According to HSE06 ΔSCF on r²SCAN+rVV10 geometries, a C atom (in a molecule with no bond to the surface; bonded to 2 F and C; one of 2 alike) of intact adsorbed hexafluorobutadiene on amorphous SiO2 surface with OH at an areal density of 4.1 nm⁻² (0.69 nm⁻² coverage) (remark: not checked against measurements; one small patch, and a learned potential made the glass; the surface is metastable, as it has a lower form) has a core-level C 1s binding-energy shift (relative to C bonded to 2 F and C in gaseous C4F6) of -0.63 eV.